| compound | symmetry | system | method | remark | result |
|---|---|---|---|---|---|
| BiHf2Ba3O9 | P-3, #147 | Eu_Ba defect (site 2 of 2), 1 in 9 | r2SCAN | - | spin polarisation near the Fermi level 54.71 %; net spin moment of the cell 4.002 μB; largest spin moment on one atom 6.500 μB |
| Mo3NbAs6 | Cm, #8 | - | r2SCAN | - | volume 17.8 Å³/atom |
| Co3Fe | I4/mmm, #139 | (100) slab, 7.0 Å film | HSE06 | - | work function 4.09 eV |
| O2I | P21/c, #14 | V_I^0 defect (4-fold site), 24-atom cell, O-rich | r2SCAN+D4 | doubtful: it includes the strain energy of another functional's geometry | formation energy 0.70 eV |
| SnPbS2 | C2/m, #12 | V_Sn^0 defect (site 1 of 3), 48-atom cell | r2SCAN+SOC | - | theoretical gap between filled and empty levels 0.000 eV |
| GaCuBe2Te4 | I-42m, #121 | Zn_Ga defect, 1 in 4 | PBEsol | - | substitution energy 0.21 eV |
| Pt6AgIn | P4/mmm | neutral In vacancy, 32-atom cell, from the pure elements | PET-MAD-S 1.6 (machine-learned potential) | - | formation energy 2.76 eV |
| HfMnPd6 | P4/mmm | neutral Pd-on-Mn antisite, 32-atom cell | PBEsol | - | density of states within about 0.4 eV of the Fermi level 0.789 states/eV per atom; spin polarisation near the Fermi level 6.23 %; net spin moment of the cell 12.26 μB; largest spin moment on one atom 3.961 μB |
| ordered Mg0.25Zn0.75Se0.5Te0.25S0.25 | Cm, #8 | - | PBEsol | - | formation energy -0.73 eV/atom |
| SnZnMgO4 | Cm, #8 | S_O defect (site 5 of 6), 1 in 16 | PBEsol | - | substitution energy 3.09 eV |
| ordered In0.125Ga0.875P0.625As0.375 | Pm, #6 | Si_Ga defect (site 2 of 7), 1 in 28 | PET-MAD-S 1.6 (machine-learned potential) | - | substitution energy 0.74 eV |
| ordered Hf0.5Zr0.5Sb0.5As0.5 | P-6m2, #187 | - | rVV10 | - | density of states within about 0.4 eV of the Fermi level 0.317 states/eV per atom |
| Y3GeTe2 | P-3m1, #164 | (11-20) slab, 8.5 Å film | r2SCAN+SOC | - | work function 3.32 eV |
| AlAg3 | R-3m, #166 | - | r2SCAN | - | volume 16.8 Å³/atom |
| Yb2Si2O7 | C2/m, #12 | N_O defect (site 1 of 3), 4.76% N | PBEsol | - | density of states within about 0.4 eV of the Fermi level 2.855 states/eV per atom |
| Mo3InS3 | P63/m | (0001) surface, 4.4 Å film | r2SCAN | - | work function 4.57 eV |
| ZnB2C8N8 | P-3m1, #164 | free-standing 2D crystal, 1 layer | HSE06+D3 | - | theoretical band gap 6.90 eV |
| ordered Ta0.5Nb0.5Rh3 | P4/mmm, #123 | - | LDA | doubtful: it includes the strain energy of another functional's geometry | energy of mixing from TaRh3 and NbRh3 in the Pm-3m structure 0.584 meV/atom |
| AlGaMg3N4 | Cc, #9 | Co_Al defect, 1 in 4 | PBEsol | - | substitution energy 4.24 eV |
| ordered Ba0.5Ca0.5O | P4/mmm, #123 | - | HSE06 | - | bulk modulus 88 GPa |
| Al2MnCr | P4mm, #99 | (110) slab, 10.2 Å film | vdW-DF2 | - | density of states within about 0.2 eV of the Fermi level 0.688 states/eV per atom |
| Fe2GeO5 | Cmcm, #63 | - | rigid-ion Morse (force field) | - | volume 10.6 Å³/atom |
| Cd2Pd3Ag3 | Fmmm, #69 | - | SevenNet-l3i5 (machine-learned potential) | - | shear modulus (Hill average) 29.31 GPa; Young's modulus (Hill average) 80.67 GPa; highest zone-centre vibration of the computed cell 171.4 cm⁻¹; Poisson's ratio (Hill average) 0.376; longitudinal speed of sound in a polycrystal 3.783 km/s; transverse speed of sound in a polycrystal 1.685 km/s |
| Ni2Mn3O8 | C2/m | Sb substituting for Ni, 1 in 8 | r2SCAN | - | net spin moment of the cell 23 μB; largest spin moment on one atom 2.900 μB |
| Ca3Zn2Ge4 | C2/m | (010) surface, 4.2 Å film | HSE06 | - | density of states within about 0.2 eV of the Fermi level 0.279 states/eV per atom |
| HfCu2As2 | P-3m1, #164 | - | HSE06 | - | theoretical band gap 0.00 eV |
| ordered Si0.5Ge0.5 | P-6m2, #187 | V_Ge^0 defect (site 2 of 3), 36-atom cell, Ge-rich | r2SCAN | - | formation energy 3.74 eV |
| ordered NbTe0.75Se0.25S | Pm, #6 | - | r2SCAN+D3(BJ) | doubtful: it includes the strain energy of another functional's geometry | formation energy -0.93 eV/atom |
| HfY2N3 | P-3m1, #164 | - | SevenNet-l3i5 (machine-learned potential) | without LO-TO splitting | highest zone-center phonon 499 cm-1 |
| HfPt2Au | P4/mmm | (110) surface, 12.2 Å film | r2SCAN | - | density of states within about 0.2 eV of the Fermi level 0.327 states/eV per atom |
| Ca3Cu7Zn2 | R-3m | - | MACE-MPA-0 (machine-learned potential) | - | elastic constant C44 26.26 GPa; Poisson's ratio (Hill average) 0.323; longitudinal speed of sound in a polycrystal 4.168 km/s; transverse speed of sound in a polycrystal 2.131 km/s; elastic Debye temperature 276.5 K |
| chalcopyrite SnCdSb2 | - | - | MACE-MPA-0 (machine-learned potential) | - | shear modulus (Hill average) 11.58 GPa; Young's modulus (Hill average) 31.68 GPa; elastic constant C11 50.30 GPa; elastic constant C12 35.76 GPa; elastic constant C13 34.91 GPa; elastic constant C33 47.68 GPa |